DFT results

## LiIrBi2O6 (#146)
DFT (PBEsol) results
bulk modulus K: 72 GPa